HSE gives Pd6NiBi (P4/mmm) (+2% uniaxial strain along [001]) a calculated band gap of 0.00 eV.